DFT results

When tetragonal PbTiO₃ in P4mm, No. 99 is calculated with WC, the calculated minimum direct band gap is 2.197 eV.